Simulation summary

crystal	space group	system	theory	remark	formation energy E_f [eV]
IrMgSrGe2	I-4m2, tetragonal	neutral Ge_Ir defect, 25-atom cell, from the pure elements	PET-OMat-S (machine-learned potential)	-	0.3
Al2PtBa	R3m, rhombohedral	neutral V_Al defect (site 1 of 2), 32-atom cell, from the pure elements	r2SCAN	doubtful	1.6
PtAgCu6	P4/mmm	neutral Ag vacancy, 32-atom cell, from the pure elements	r²SCAN+SOC	-	1.4
Mg4SrGe3	P4/mmm, tetragonal	neutral V_Mg defect, 32-atom cell, from the pure elements	PBEsol	-	1.1
Sn2Ge3C	Cm, monoclinic	neutral V_C defect, 30-atom cell, from the pure elements	AM05	doubtful: it includes the strain energy of another functional's geometry	-1.9
Bi4SeS2	R-3m, rhombohedral	neutral S_Se defect, 28-atom cell, from the pure elements	MACE-MPA-0 (machine-learned potential)	doubtful: it includes the strain energy of another functional's geometry	0.0
SnGe2SiO8	Cmmm, orthorhombic	neutral Li_i defect, 24-atom cell, from the pure elements	r2SCAN	doubtful: it includes the strain energy of another functional's geometry	0.5
V2Nb3HfN6	P3m1, trigonal	neutral v_N defect (site 1 of 6), 48-atom cell, from the pure elements	r2SCAN	-	2.6
AlPdY	Pnma, orthorhombic	neutral N_i defect, 24-atom cell, from the pure elements	optB88-vdW	doubtful: it includes the strain energy of another functional's geometry	-1.3
Pb4GeTe5	C2/m, monoclinic	neutral V_Te defect (site 2 of 3), 30-atom cell, from the pure elements	PET-MAD-S 1.6 (machine-learned potential)	-	2.2
AlCsCl4	Pnma, orthorhombic	neutral V_Al defect, 24-atom cell, from the pure elements	LDA	doubtful: it includes the strain energy of another functional's geometry	7.7
Au2Pt	I4/mmm, tetragonal	neutral Pt_Au defect, 27-atom cell, Pt-rich	PBEsol	-	0.2
PdK2F4	P4/mmm, tetragonal	neutral V_F defect, 28-atom cell, from the pure elements	r²SCAN+D3(BJ)	doubtful: it includes the strain energy of another functional's geometry	4.2
Sn3Au3Sr	Pmmn, orthorhombic	neutral V_Au defect (7-fold site), 28-atom cell, from the pure elements	PET-OMat-S (machine-learned potential)	-	1.0
GaZnBa	P-6m2, hexagonal	neutral Ga_i defect, 24-atom cell, from the pure elements	SCAN+rVV10	doubtful: it includes the strain energy of another functional's geometry	0.4
Al3Zn2Y3	Cmcm, orthorhombic	neutral Al_Y defect (next to 5 Al, 6 Y and 4 Zn), 48-atom cell, from the pure elements	PET-OMat-S (machine-learned potential)	-	1.1
Au13Pt2	P-1, triclinic	neutral V_Au defect (site 6 of 7), 30-atom cell, Au-rich	optPBE-vdW	doubtful: it includes the strain energy of another functional's geometry	0.4
GaZn2Sc3	P-3m1, trigonal	neutral V_Zn defect, 36-atom cell, from the pure elements	r²SCAN+SOC	doubtful: it includes the strain energy of another functional's geometry	1.6
gunningite (H2ZnSO5)	-	neutral V_Zn defect, 36-atom cell, from the pure elements	mBEEF	doubtful: it includes the strain energy of another functional's geometry	7.2
Zn2HgSSe2	P3m1, trigonal	neutral S_Se defect (next to 3 Hg and 1 Zn), 24-atom cell, from the pure elements	PBEsol	-	-0.2
Al2Cu3CoTi2	Pm, monoclinic	neutral V_Ti defect (next to 4 Al, 6 Cu and 4 Ti), 32-atom cell, from the pure elements	r2SCAN	-	1.9
Pb2CoTeO6	C2/m	neutral Pb vacancy, 30-atom cell, from the pure elements	r²SCAN+rVV10	-	3.6
AuSc5Mg4	P4/mmm, tetragonal	neutral V_Sc defect (site 1 of 3), 40-atom cell, from the pure elements	r2SCAN	-	1.7
K2ThF6	P-62m	neutral F vacancy (10-fold site), 27-atom cell, from the pure elements	HSE06	doubtful: it includes the strain energy of another functional's geometry	6.6